Computed values

Cs$_{2}$RbRhF$_{6}$ [R-3] (applied [11-20]–[0001] shear of +2.25%) was studied in DFT (PBEsol), where its average ε$_{∞}$ equals 2.559 and its mean long-wavelength refractive index equals 1.600.
CuSnF6 [P-1] was studied in N12-SX, where its calculated bandgap energy equals 4.31 eV.
Within HISS, Mg4TeSe3 [Pm-3m] is found to have a wavenumber of the lowest-lying optical phonon at the Brillouin zone centre (negative if imaginary) of 62.32 1/cm.
Mg3Zn3S2Se4 [Cm] (on the lattice of Cd3Zn3S2Se4) was studied in DFT (PBEsol), where its wavenumber of the lowest-lying optical phonon at the Brillouin zone centre (negative if imaginary) equals 53.04 1/cm, its average ε$_{∞}$ equals 5.657 and its mean long-wavelength refractive index equals 2.378.
ZrGeO$_{4}$ [Cmmm] (biaxial ε$_{∥}$ = +0.75%, (001) plane) was studied in HSE06 hybrid DFT, where its longest center-to-vertex distance in the O coordination polyhedron equals 2.134 Å and its ε$_{zz}$ (z normal to the (001) plane) equals -0.479 %.
Within DFT-LDA, SrScPO [Pmc21] is found to have a ΔE$_{f}$ of -2.33 eV per atom.
PtCoO2 [R-3m] (-1.5% biaxial strain in the (10-10) plane) was studied in r2SCAN meta-GGA, where its atomic volume equals 10.0 Å³ per atom.
Fe3CuNi2Ge2 [Fmmm] was studied in DFT-LDA, where its magnetic moment per atom equals 0.68 μB/atom.